Q: What does r2SCAN give for Sc3Fe7Cu2 (R-3m, no. 166)?
A: The nearest neighbours (Fe–Fe) is 2.46 Å, the nearest neighbours (Fe–Cu) is 2.50 Å, the nearest neighbours (Sc–Fe) is 2.84 Å and the nearest neighbours (Sc–Cu) is 2.85 Å.

Task: estimate the r2SCAN result for BaIr5Si3 (Cmcm, no. 63).
Answer: nearest neighbours (Ir–Si) 2.33 Å and nearest neighbours (Ba–Si) 3.36 Å

Task: estimate the r2SCAN result for La2PtCuSi4 (Amm2, no. 38).
Answer: nearest neighbours (Cu–Si) 2.38 Å, nearest neighbours (Pt–Si) 2.42 Å, nearest neighbours (Si–Si) 2.44 Å and nearest neighbours (La–Si) 3.14 Å

Task: estimate the r2SCAN result for K4H3F (Pm-3m, no. 221).
Answer: nearest neighbours (K–F) 2.77 Å and nearest neighbours (K–H) 2.77 Å